DFT results

compound  space group  method  result
MgSiO3  Pna21  r²SCAN + SOC  valence-band spin splitting Δ$_{v}$ 0.00 meV; spin-orbit-induced spin splitting in the conduction band 0.00 meV
cubic MgMoFe$_{4}$  #216  r2SCAN  imaginary part of the interband dielectric function at 3 eV 18; imaginary part of the interband dielectric function at 5 eV 7.6